Q: What does vdW-DF3-opt2 give for hexagonal BaPtAl (P6_3/mmc, No. 194)?
A: The volume is 26.8 Å³ per atom.

Task: estimate the r2SCAN+rVV10 result for the (121) surface of YAlSeS2 (Pnma).
Answer: surface energy 0.69 J/m²

Task: estimate the hybrid DFT (HSE06) result for tetragonal Cu2HgZn2Si2Te8 (P-4, No. 81).
Answer: magnetic moment 0.00 μB per atom

Task: estimate the DFT (r2SCAN) result for orthorhombic Y11Fe12C18 (Pmm2, No. 25).
Answer: density 5.90 g/cm³, energy above competing phases 204 meV/atom, cohesive energy 5.93 eV/atom and states at Fermi level 0.16 per eV per atom

Q: What does DFT (r2SCAN) give for monoclinic SrFe2O4(111) surface (P2_1/c, No. 14)?
A: The surface energy is 1.06 J/m².

Q: What does Boltzmann equation in the hybrid HSE06 give for HfSnO4 (Cmmm) (temperature: 300)?
A: The mean lattice thermal conductivity at 300 K by the Boltzmann equation in HSE06 is 33.72 W/(m K), the lattice thermal conductivity in HSE06 at 300 K in the worst direction is 25.5 W/(m K), the ratio of the best direction's lattice thermal conductivity to the worst's at 300 K by the Boltzmann equation in HSE06 is 1.88, the mean width of the phonons, as a share of their frequency, at 300 K by the Boltzmann equation in HSE06 is 1.03 % and the share of the lattice thermal conductivity that is tunnelling between modes at 300 K by the Boltzmann equation in HSE06 is 0.95 %.

Task: estimate the DFT (r2SCAN) result for Ti3Ta2N4 (P-3m1).
Answer: shear modulus 157 GPa and Young's modulus 401 GPa

Q: What does DFT-PBEsol give for hexagonal Tc6NiSn (P-6m2, No. 187)?
A: The bulk modulus is 276 GPa.